InAl4P2As3 (I-4m2), In-site Cd, substitution level 1/5 by MS0 (remark: doubtful: it includes the strain energy of another functional's geometry) => ΔE_sub 1.03 eV